La₃Rb₃S₃Te₂Se (space group Cm, monoclinic)
functional: BEEF-vdW
directionally averaged hole effective mass (harmonic mean): 0.833 m₀